transition-state theory on r2SCAN+rVV10 gives the reaction [C8H17O3P]H* + Ru(EtCp)2 → [C8H17O3P]Ru(EtCp)* + EtCpH (Ru(EtCp)2 = bis(ethylcyclopentadienyl)ruthenium) at a full inhibitor layer of octylphosphonic acid (bound by OctPO3H2 → PC8H18O3* + ½ H2; 5.4 per nm²) on clean (111) surface of copper (lateral cell area 1.48 nm², under 10 Pa of gas) (remark: not checked against measurements; from a constrained structure, not a true saddle; the final products' energy is unknown; with estimated vibrations) a log10 of the site-normalised net rate (s⁻¹) at 150 °C, parallel reactions not considered of -131.3, a log10 of the site-normalised net rate (s⁻¹) at 250 °C, parallel reactions not considered of -106.4 and a log10 of the site-normalised net rate (s⁻¹) at 350 °C, parallel reactions not considered of -89.3.

transition-state theory on r2SCAN+rVV10 predicts that tetrakis(dimethylamido)hafnium adsorbed on a full inhibitor layer of butylphosphonic acid (bound by BuPO3H2 + OH* → PC4H10O3* + H2O; 3.4 per nm²) on amorphous MoO3 with an OH density of 4.1 nm⁻², as a model of native Mo oxide (lateral cell area 1.46 nm², under 10 Pa of gas) (remark: not checked against measurements; its electronic state is in doubt; one patch of a glass that a learned potential made; with estimated vibrations) has a log₁₀ of the equilibrium fractional surface coverage of the undissociated molecule at 250 °C, reactions excluded of -4.5.

transition-state theory on optB88-vdW//r2SCAN+rVV10 predicts that tricarbonyl(trimethylenemethane)ruthenium adsorbed on aminated monoclinic HfO2(001), with 3.8 bridging NH2 and 3.8 bridging OH per nm² (1.06 nm² cell) (remark: not checked against measurements; a lower, reacted state exists; the slab has a lower form) has an Arrhenius desorption activation energy of the intact molecule at 250 °C of 0.59 eV, a log10 of the molecular desorption rate constant in s⁻¹ at 150 °C of 10.3, a log10 of the molecular desorption rate constant in s⁻¹ at 250 °C of 11.6, a log10 of the molecular desorption rate constant in s⁻¹ at 350 °C of 12.5 and a log10 of the molecular desorption rate constant in s⁻¹ at 450 °C of 13.1.

r2SCAN+rVV10 gives the reaction Mo(NtBu)2(NMe2)* + H2 → MoH(NtBu)2* + HNMe2 (with further changes of bonds) on a-TiO2 with chemisorbed Mo(NtBu)2(NMe2) (OH: 4.1 nm⁻², bound through O, formed from Mo(NtBu)2(NMe2)2 + O-H* with HNMe2 released) (supercell area of 1.46 nm²) (remark: one patch of a glass that a learned potential made; other bonds change too; the precursor's own reaction is doubtful) a partial charge of the reacting Mo atom at the transition state from Bader analysis of 2.28 e and a partial charge of the reacting N atom at the transition state from Bader analysis of -1.15 e.

rev-vdW-DF2//r2SCAN+rVV10 gives the reaction Co(iPr-amd)2 → C16H33CoN4* + H* (by C-H scission, with the H going to the surface's N; Co(iPr-amd)2 = bis(N,N'-diisopropylacetamidinato)cobalt) on bare (100) face of TiN (supercell area of 1.78 nm²) (remark: r2SCAN+rVV10 missed its lab check on barriers) a ΔE‡ relative to the separated reactants of -1.75 eV.

rev-vdW-DF2//r2SCAN+rVV10 gives tricarbonyl(trimethylenemethane)ruthenium adsorbed on a full inhibitor layer of CF3C2H4SH (bound by CF3C2H4SH → C3H4SF3* + ½ H2; 5.7 per nm²) on clean (0001) surface of ruthenium (supercell area of 1.57 nm²) (remark: not checked against measurements) an energy of molecular adsorption, with negative values meaning bound of -0.23 eV.

transition-state theory on r2SCAN+rVV10 gives tetrakis(dimethylamido)hafnium adsorbed on a full inhibitor layer of butyltrihydroxysilane (bound by Si(nBu)(OH)3 → SiC4H11O3* + ½ H2; 5.4 per nm²), less one molecule per cell, on clean (110) surface of tungsten (lateral cell area 1.48 nm², under 10 Pa of gas) (remark: not checked against measurements; the reference layer relaxed to a lower form; with estimated vibrations) a log₁₀ of the equilibrium fractional surface coverage of the undissociated molecule at 250 °C, reactions excluded of -10.2.

transition-state theory on optB88-vdW//r2SCAN+rVV10 predicts that the reaction [C4H7O]* + MoCl5 → Cl* + [C4H7O]MoCl4* at a full inhibitor layer of butanal (bound by butanal → C4H7O* + ½ H2; 6.1 per nm²), less one molecule per cell, on clean (0001) surface of cobalt (lateral cell area 1.47 nm², under 10 Pa of gas) (remark: not checked against measurements; from a constrained structure, not a true saddle; the adsorbed precursor is ionized, so this holds only at about one per cell; the reference layer relaxed to a lower form; the top may be a constrained point on the way into the layer; with estimated vibrations) has a log10 k_fwd (k_fwd in s⁻¹, adsorbed reactant) at 400 °C of 3.2.

transition-state theory on optB88-vdW//r2SCAN+rVV10 gives the reaction O-H* + Hf(NMe2)4 → O-Hf(NMe2)3* + HNMe2 (Hf(NMe2)4 = tetrakis(dimethylamido)hafnium) at a full inhibitor layer of 3-hexyne (bound by hexyne + H* → C6H11*; 2.8 per nm²), less one molecule per cell, on native oxide of Co metal (wurtzite CoO(0001) model, 5.7 bridging OH groups per nm²) (lateral cell area 1.40 nm², under 10 Pa of gas) (remark: not checked against measurements; from a constrained structure, not a true saddle; the top may be a constrained point on the way into the layer; this method nearly closes the oxide's gap; with estimated vibrations) an Arrhenius activation energy for reaction from the adsorbed state (250 °C) of 0.79 eV, a log10 k_fwd (k_fwd in s⁻¹, adsorbed reactant) at 250 °C of 4.4, a base-10 logarithm of the reverse rate coefficient in s⁻¹ at 250 °C of -0.4 and a log10 of the reactive sticking coefficient at 250 °C of -4.3.

transition-state theory on r2SCAN+rVV10 (no better than guessing on published processes) predicts that the initial uptake of bis(acetylacetonato)dicarbonylruthenium with no inhibitor on bare Ru(0001) surface relative to amorphous TiO2 with 4.1 OH nm⁻² (precursor supplied at 10 Pa) (remark: this method missed its lab check on sticking probabilities; first steps on ideal surfaces, not a film's selectivity; one patch of a glass that a learned potential made; the limits are for a further step that takes 1 s or no time; this approach missed its lab check on selectivity; uptake on Ru(0001) may be too high) has a lower estimate of log10 of the relative uptake rate, Ru(0001) vs. TiO2, at T = 150 °C of 0.4, a lower estimate of log10 of the relative uptake rate, Ru(0001) vs. TiO2, at T = 250 °C of 1.5, a lower estimate of log10 of the relative uptake rate, Ru(0001) vs. TiO2, at T = 350 °C of 2.4, a maximum log10 ratio of uptake rates, Ru(0001) over TiO2, at 150 °C (upper bound) of 9.8, a maximum log10 ratio of uptake rates, Ru(0001) over TiO2, at 250 °C (upper bound) of 10.3 and a maximum log10 ratio of uptake rates, Ru(0001) over TiO2, at 350 °C (upper bound) of 9.8.

ωB97M-V//r2SCAN+rVV10 gives MoF6 adsorbed on OH-terminated wurtzite ZnO(0001) with a bridging hydroxyl density of 5.6 nm⁻² (supercell area of 1.08 nm²) (remark: not checked against measurements; includes a rearrangement of the surface; the polar slab has an unscreened field) an energy of molecular adsorption, with negative values meaning bound of -3.38 eV.

transition-state theory on HSE06-D3(BJ)//r2SCAN+rVV10 gives the reaction N-H* + Mn(iPr-amd)2 → N-Mn(iPr-amd)* + HiPr-amd (Mn(iPr-amd)2 = bis(N,N'-diisopropylacetamidinato)manganese) on non-crystalline Si3N4 with 4.3 surface NH2 and 4.3 surface NH per square nanometer (lateral cell area 2.33 nm², under 10 Pa of gas) (remark: r2SCAN+rVV10 missed its lab check on sticking probabilities; a higher saddle may lie on the way; its edge-sharing tetrahedra may be unusually reactive; one patch of a glass that a learned potential made; the adsorbed molecule has a nearly broken bond; the slab has a lower form) an Arrhenius activation energy for reaction from the adsorbed state (250 °C) of 0.11 eV and a log10 k_fwd (k_fwd in s⁻¹, adsorbed reactant) at 250 °C of 11.9.

ωB97M-V//r2SCAN+rVV10 predicts that the reaction C-H* + RuO4 → C-(RuO4·H)* on OCH3-functionalized α-cristobalite SiO2(101) (4.9 groups nm⁻²) (supercell area of 1.63 nm²) (remark: r2SCAN+rVV10 missed its lab check on barriers; its electronic state is in doubt) has a ΔE‡ (from the adsorbed state) of 1.01 eV and a ΔE‡ relative to the separated reactants of 0.53 eV.

transition-state theory on rev-vdW-DF2//r2SCAN+rVV10 predicts that the reaction [C2H5O]* + MoO2Cl2 → Cl* + [C2H5O]MoO2Cl at a full inhibitor layer of ethanol (bound by EtOH → C2H5O* + H*; 5.1 per nm²) on bare C54-TiSi2(001) (1.57 nm² cell, gas at 10 Pa) (remark: not checked against measurements; from a constrained structure, not a true saddle; the slab has a lower form; the top may be a constrained point on the way into the layer; with estimated vibrations) has an Arrhenius activation energy for reaction from the adsorbed state (400 °C) of 0.57 eV, a log10 k_fwd (k_fwd in s⁻¹, adsorbed reactant) at 400 °C of 6.1 and a log10 of the reactive sticking coefficient at 400 °C of -7.4.

transition-state theory on rev-vdW-DF2//r2SCAN+rVV10 gives the reaction C4H9S* → C4H9* + S* at a full inhibitor layer of butanethiol (bound by BuSH → C4H9S* + ½ H2; 5.4 per nm²) on bare Pt(111) (1.67 nm² cell) (remark: r2SCAN+rVV10 missed its lab check on layers' densities and losses; the loss may only thin the layer; the product can fall back, so it assumes a further step that takes 1 s; the products may lie far above their lowest places; the reference surface relaxed to a lower form; with estimated vibrations) a log10 of the site-normalised net rate (s⁻¹) at 150 °C, parallel reactions not considered of -1.0, a log10 of the site-normalised net rate (s⁻¹) at 250 °C, parallel reactions not considered of -0.9, a log10 of the site-normalised net rate (s⁻¹) at 350 °C, parallel reactions not considered of -0.9 and a log10 of the site-normalised net rate (s⁻¹) at 450 °C, parallel reactions not considered of -0.8.

transition-state theory on rev-vdW-DF2//r2SCAN+rVV10 gives H2 adsorbed on Cu2O(100) surface with 5.6 bridging OH per nm² (a model of copper's native oxide), on which O-H* + MoOF4 has given O-MoOF3* + HF, carrying that product (supercell area of 1.43 nm²) (remark: not checked against measurements; the precursor's own reaction is doubtful) a log10 of the molecular desorption rate constant in s⁻¹ at 150 °C of 12.9, a log10 of the molecular desorption rate constant in s⁻¹ at 250 °C of 12.8, a log10 of the molecular desorption rate constant in s⁻¹ at 350 °C of 12.8 and a log10 of the molecular desorption rate constant in s⁻¹ at 450 °C of 12.8.

transition-state theory on optB88-vdW//r2SCAN+rVV10 predicts that the reaction Hf(NEtMe)4 → Hf(NEtMe)3* + NEtMe* (Hf(NEtMe)4 = tetrakis(ethylmethylamido)hafnium) on bare cubic TaN(100), distorted (1.54 nm² cell, gas at 10 Pa) (remark: r2SCAN+rVV10 missed its lab check on sticking probabilities; a structure isn't fully relaxed; an approximate top, which may be no true saddle; its electronic state is in doubt; the ideal slab's distortion is peculiar to this cell) has an Arrhenius activation energy for reaction from the adsorbed state (250 °C) of 0.47 eV, a log10 k_fwd (k_fwd in s⁻¹, adsorbed reactant) at 250 °C of 8.3, a base-10 logarithm of the reverse rate coefficient in s⁻¹ at 250 °C of 3.9 and a log10 of the reactive sticking coefficient at 250 °C of 0.0.

transition-state theory on rev-vdW-DF2//r2SCAN+rVV10 gives the reaction [C6H6N]* + MoO2Cl2 → Cl* + [C6H6N]MoO2Cl at a full inhibitor layer of aniline (bound by aniline → C6H6N* + ½ H2; 3.0 per nm²) on bare Rh(111) (0.99 nm² cell, gas at 10 Pa) (remark: not checked against measurements; an unconfirmed saddle; its electronic state is in doubt; r2SCAN+rVV10's magnetism here may be an artefact; the separated products may be too high; with estimated vibrations) a log10 of the site-normalised net rate (s⁻¹) at 250 °C, parallel reactions not considered of -1.9, a log10 of the site-normalised net rate (s⁻¹) at 400 °C, parallel reactions not considered of -1.5 and a log10 of the site-normalised net rate (s⁻¹) at 550 °C, parallel reactions not considered of -1.2.

transition-state theory on optB88-vdW//r2SCAN+rVV10 gives the reaction Si-H* + HfCp(NMe2)3 → Si-Hf(C5H5)(NMe2)2* + HNMe2 (HfCp(NMe2)3 = (cyclopentadienyl)tris(dimethylamido)hafnium) on Si(100)-(2×1), with one NH2 and one H on each dimer, and every NH2 on the same side of the row (1.18 nm² cell, gas at 10 Pa) (remark: r2SCAN+rVV10 missed its lab check on sticking probabilities; a lower path may exist; with estimated vibrations) a log10 k_fwd (k_fwd in s⁻¹, adsorbed reactant) at 250 °C of 2.5.

transition-state theory on optB88-vdW//r2SCAN+rVV10 gives the reaction HfCl4 → HfCl3* + Cl* at a full inhibitor layer of aniline (bound by aniline + OH* → C6H6N* + H2O; 3.3 per nm²) on hydroxylated hexagonal La2O3(0001), with 10.0 OH per nm² (1.20 nm² cell, gas at 10 Pa) (remark: not checked against measurements; from a constrained structure, not a true saddle; other bonds change too; the slab has a lower form; the surface has many forms, and lower ones may exist; the top may be a constrained point on the way into the layer; with estimated vibrations) a log10 k_fwd (k_fwd in s⁻¹, adsorbed reactant) at 250 °C of 6.0.

transition-state theory on optB88-vdW//r2SCAN+rVV10 predicts that Mo(CO)6 adsorbed on a full inhibitor layer of butyltrihydroxysilane (bound by Si(nBu)(OH)3 → SiC4H11O3* + ½ H2; 5.2 per nm²), less one molecule per cell, on clean (110) surface of molybdenum (lateral cell area 1.54 nm², under 10 Pa of gas) (remark: not checked against measurements; the reference layer relaxed to a lower form; with estimated vibrations) has a log₁₀ of the equilibrium fractional surface coverage of the undissociated molecule at 250 °C, reactions excluded of -7.1.

r2SCAN+rVV10 gives H2 adsorbed on amorphous Al2O3 with an OH density of 7.2 per nm², holding the product of O-H* + MoOF4 → O-MoOF3* + HF (supercell area of 1.11 nm²) (remark: one patch of a glass that a learned potential made; the slab has a lower form) a shift in the slab cell's dipole moment caused by adsorption (positive end towards vacuum counted as positive) of 0.04 e Å, a ZPVE contribution to the adsorption energy of 0.07 eV and a harmonic entropy change of adsorption, ΔS_ads(250 °C, 1 bar) of -80 J/(mol K).